Crystal, Space group, Case, Theory, Remark, Result
Pt, Fm-3m, Pt vacancy at an intrinsic stacking fault on the (111) plane, PBEsol on r²SCAN geometries, not checked against measurements, "ΔE_seg (site adjacent to the fault plane, nearest position, negative = segregation favored) 0.082 eV; segregation energy at the lowest-energy site near the fault (negative = bound) -0.034 eV"
3-atom Pt cluster on the bare AlN(10-10) surface, -, "lowest-energy isomer identified, without surface reaction", r²SCAN+rVV10, this method missed its lab check, "per-atom dissociation energy of the supported cluster into isolated adatoms 0.55 eV; energy required to detach a single atom from the cluster onto the bare surface as an isolated adatom 1.03 eV; E_f/atom, referenced to the bulk metal 1.33 eV; E_bind per atom, free-atom reference (positive = stable) 4.78 eV"
OH-terminated amorphous SiO2 (4.1 OH nm⁻²), -, "MoCl5 adsorbed, 1.45 nm² supercell, gas pressure 10 Pa", transition-state theory on rev-vdW-DF2//r²SCAN+rVV10, not checked against measurements; one patch of a glass that a learned potential made; the slab has a lower form, "log10 θ_mol,eq (fractional, non-reactive) at 250 °C -5.9"
gas-phase reaction SiH3(CH2Ph) → SiH2 + toluene, -, -, transition-state theory on CCSD(T)//PBE0-D3(BJ), not checked against measurements, log10 of the high-pressure-limit rate constant in s⁻¹ at 200 °C -17.8; log10 of the high-pressure-limit rate constant in s⁻¹ at 300 °C -12.2; log10 of the high-pressure-limit rate constant in s⁻¹ at 400 °C -8.4
O2 adsorbed on C49 TiSi2(021) with Si termination (a < c < b setting), -, -, detailed balance with unit sticking on rev-vdW-DF2, "this method missed its lab check on binding energies; some starts fell apart, so it may be short-lived", log10 of the thermal desorption rate constant k_des in s⁻¹ at 200 °C -12.9; log10 of the thermal desorption rate constant k_des in s⁻¹ at 300 °C -7.8; log10 of the thermal desorption rate constant k_des in s⁻¹ at 400 °C -4.3
carbon-containing Σ = 7 (321)[-111] symmetrical tilt boundary in body-centred cubic Mo, -, "interstitial impurity, 5.38 impurity atoms per nm²", r²SCAN + Landauer transport, this method missed its lab check on pure metals' clean boundaries; the solute changed the boundary's structure; may not be converged, solute contribution to the specific grain boundary resistance 0.157 fΩ m²; ASR (area-specific resistance) 0.923 fΩ m²; mean electron reflection probability 52.4 %; ballistic Landauer conductance per unit area 0.5673 ×10¹⁵ S/m²
formation of P(O)(OH)2(OInCl2(H2O)) and AsH3 from H3PO4 and InCl2(AsH2)(H2O) in water, -, "1 molar in pure water, molecules treated as undissociated, explicit solvent omitted", LC-ωPBE-D3(BJ)/SMD//B3LYP-D4, checked against only a few measurements, reaction Gibbs energy ΔrG at 25 °C 1.4 kJ mol⁻¹
Ge, Fd-3m, "glide on (111) with slip vector 1/2[1-10], shuffle plane, 3% tension along the slip-plane normal, work done against that constant stress included", LDA on r²SCAN geometries, not checked against measurements, unstable stacking fault energy γ_usf with in-plane relaxation also allowed 1120 mJ/m²
"RuCl4 + O2 + H2 thermal ALD of Ru on an Ru(0001) substrate, reactants dosed in the order listed", -, "doses: 10 Pa for 2 s then 100 Pa for 10 s then 100 Pa for 10 s, with 5 s purges", a mean-field microkinetic model on rev-vdW-DF2 (worse than guessing on published processes), "this model missed its lab check; by-products leave only because the model's crowding weakens their binding; unlimited, CVD-like growth from an endless supply of gas, with solid RuO2 favoured", net Ru loading per cycle at T = 300 °C 2.7 atoms/nm²
rutile MgF2, P4_2/mnm, "Sb_{Mg} defect, μi = μi(pure element) for every species", HSE06 hybrid DFT, not checked against measurements, "defect formation energy ΔHD,q (q = -1, EF = EV) 16.32 eV; defect formation energy ΔHD,q (q = -2, EF = EV) 24.89 eV; defect formation energy ΔHD,q (q = -3, EF = EV) 33.76 eV"
a-GaZnO (Ga:Zn = 5:1), -, O atom (of those within 4 Å) whose 1s level changes most at an O vacancy holding one H (charge +1), r2SCAN meta-GGA, such values missed their lab check; a learned potential made the glass; some sites include a lasting rearrangement of the glass, average absolute ¹⁷O quadrupole coupling constant C_Q for 6 sites 5.00 MHz; lower end of the range of ¹⁷O C_Q magnitudes across 6 sites 3.85 MHz; max abs(C_Q) of ¹⁷O over 6 sites 5.94 MHz; standard deviation (1σ) of the magnitude of the ¹⁷O quadrupolar coupling constant C_Q over 6 sites 0.69 MHz
bare non-crystalline InGaZnO4, -, "reacted H2O (split into OH (on Ga and In) and H (on O)), coverage 0.86 × 10¹⁴ cm⁻²", r²SCAN on r²SCAN+rVV10 geometries, "one small patch, and a learned potential made the glass; other products may be lower", change in vacuum level on adsorption (after minus before) -0.70 eV
the reaction Al(CH3)(Cp)* → Al(Cp)* + CH3* on Al-terminated θ-CuAl2(001), -, -, RPBE//rev-vdW-DF2, "a bond is so stretched that an adsorbate may be little more than its pieces; the barrier may be far too high, as the path may not begin at the reactant's lowest pose; the path may not begin at the reactant's pose", "ETS − EIS, with the adsorbed reactant as initial state 0.35 eV"
tetragonal (P42/nmc) Hf0.5Zr0.5O2 with Ti on 6.25% of the cation sites, -, "clamped to the polar phase's (111) plane at -3% biaxial strain, in its own lowest orientation, one quasi-random Hf15Zr15Ti2O64 cell", DFT-LDA, "not checked against measurements; the tetragonal cell is distorted, and is tetragonal only on average", orientationally averaged ε∞ 5.32
gas-phase ligand exchange Rh(acac)(cod) + SiH2Cl2 → Rh(cod)Cl + SiH2ClOC(CH3)(CHC(CH3)(O)), -, "acac: acetylacetonate, cod: 1,5-cyclooctadiene", PBE0-D3(BJ)//ωB97X-D3(BJ), not checked against measurements; the saddle lies below the separated products, activation enthalpy ΔH‡ at 298 K for the singlet pathway from isolated reactants 50.5 kJ mol⁻¹
zircon (ZrSiO4), -, "(V_{Zr} + V_{O}) complex, ground-state configuration in each charge state", HSE06 hybrid DFT, not checked against measurements, "ε(-2/0) − Ev 1.70 eV; pressure coefficient of the (0/-2) transition level relative to the valence band maximum 11 meV/GPa; pressure dependence of the (0/-2) level depth below EC, d(EC − ET)/dP 16 meV/GPa"
ordered Hf0.5Zr0.5O2, Pc, "Ag_{Hf} defect, ordered alloy, lowest-energy configuration for each charge state", DD-r²SCAN, not checked against measurements, "relaxation volume at charge -1, Fermi level at the top of the valence band 1.1 Å³; charge-state -1 relaxation volume, Fermi level pinned to the conduction band edge -1.1 Å³; linear strain dependence of the formation energy under in-plane biaxial tension on (001), defect charge -1, Fermi level pinned at the valence band edge 54 meV/%; slope of defect formation energy vs. tensile strain, uniaxial stress along [100], charge -1, Fermi level at the valence band edge 8 meV/%"
"Si5H12 bound to hydroxylated α-Al2O3(0001), areal density of bridging OH 15.3/nm²", -, "not dissociated, surface concentration 0.73E14 cm-2", r²SCAN+rVV10, some Bader basins are ill defined, "Bader charge on the adsorbate (net, positive for electron loss) 0.02 e"
nitrided SiO2 on Si(001), -, "O atom (bonded to 2 Si at 1.62 to 1.66 Å with an angle of 144°; 3.2 Å from the defect's centre; 1.7 Å into the amorphous SiO2 from the interface) at a Si dangling bond (backed by three Si, a model of the Pb1 centre) (charge -1; 0.3 Å into the Si from the interface) in a stack", HSE06 hybrid DFT, one small model of the interface, ground-state intrinsic atomic orbital charge q_IAO of O -0.91 e
"beryllium-substituted bulk GaN in the graphite-like hexagonal phase (sheets held planar, 18.8% of cations substituted, compensated by removing 6.25% of the nitrogen)", -, "σ = 0, single SQS configuration, Ga39Be9N45", DFT-LDA, not checked against measurements, energy relative to the wurtzite phase 400.1 meV per formula unit
polar orthorhombic (Pca21) HfO2 with Fe on 18.8% of the cation sites and compensating vacancies on 4.69% of the O sites, -, "stress-free, one quasi-random Hf26Fe6O61 cell, uniform polarization reversal with the polar and spacer layers swapping roles", r²SCAN+rVV10, an electronic state is unsure, mean anion displacement relative to the cations 0.444 angstrom; Z* of an anion averaged over its travel -1.94 e
gas-phase dissociative electron attachment e⁻ + Ga(CH2tBu)Cl2 → GaCl2⁻ + CH2tBu, -, -, r²SCAN-D4//ωB97X-D3(BJ), not checked against measurements, thermodynamic threshold (T = 0 K) -0.05 eV
the reaction Al(Me-amd)(C2H5)2* → Al(Me-amd)(C2H5)* + C2H5* on Al/Ni-terminated NiAl(110), -, "Me-amd: N,N'-dimethylacetamidinate", rev-vdW-DF2, -, breaking Al-C bond distance at the TS 2.48 angstrom; modulus of the imaginary harmonic frequency of the transition structure on a rigid slab 74 cm^-1; net Bader charge of the adsorbate at the transition state -0.31 e; ZPE difference between transition state and initial state -0.04 eV
the reaction Ta(HCl)(NH)* → Ta(NH)* + HCl* on N-terminated ε-TaN(10-11), -, -, RPBE//rev-vdW-DF2, "a lower path, on which other bonds change too, may exist; a reactant or product has no intact minimum; further bonds break past the saddle", "ETS − EIS, with the adsorbed reactant as initial state 0.44 eV"